V2N in P-31m, Cr migration by the vacancy mechanism, on V's site, paired with a vacancy of V; RPBE on r²SCAN geometries; μ(Cr) in the lowest-energy state: 0.29 μB